Calculations on YZrCu2Sn2 (space group P-6m2) with DFT (PBEsol) yield a lowest optical phonon at the zone centre (negative if imaginary) of 95.76 cm⁻¹.
Calculations on Sc3Al2N5 (space group R-3m) (+3% biaxial strain in the (0001) plane, other dimensions held) with r2SCAN-L yield an energy relative to the unstrained cell of 29.72 meV/atom and a mean in-plane stress, positive in tension of 15.53 GPa.